Simulation summary

C12H12Br2Cl2AgN2 (P-1) / rVV10 / enthalpy of formation: -0.17 eV/atom
Sr$_{3}$Cu$_{2}$Zn$_{2}$As$_{4}$ (P-3m1) / PET-MAD-S 1.6 (machine-learned potential) / enthalpy of formation: -0.90 eV/atom
BaSrRhH$_{5}$ (Imm2) / DFT (PBEsol) / enthalpy of formation: -0.59 eV/atom
Co$_{6}$PtGe$_{4}$ (P3m1) / DFT (r2SCAN) (remark: doubtful: it includes the strain energy of another functional's geometry) / enthalpy of formation: -0.01 eV/atom
Al$_{3}$SbAs$_{2}$ (P-3m1), P-3m1 ordered phase, 17% dissimilar pairs / DFT (r2SCAN) / enthalpy of formation: -0.16 eV/atom
ZnPo (F-43m) / PET-MAD-S 1.6 (machine-learned potential) / enthalpy of formation: -0.34 eV/atom
TaNi3Si5 (Imm2) / DFT-LDA (remark: doubtful: it includes the strain energy of another functional's geometry) / enthalpy of formation: -0.40 eV/atom
ZrTi$_{2}$Pt$_{3}$Si$_{3}$ (P3m1) / PET-OMat-S+D3(BJ) (machine-learned potential) / enthalpy of formation: -0.95 eV/atom
stannite Cu2HgSnTe4 / hybrid DFT (HSE06) (remark: doubtful: it includes the strain energy of another functional's geometry) / enthalpy of formation: -0.27 eV/atom
ZnMoN2 (P-6m2) / DFT (r2SCAN) / enthalpy of formation: -0.07 eV/atom
Au$_{4}$CuAg$_{4}$ (I-42m) / hybrid DFT (HSE06) / enthalpy of formation: 0.08 eV/atom
Sr3Ta2O8 (R-3m) / DFT (PBEsol) / enthalpy of formation: -3.02 eV/atom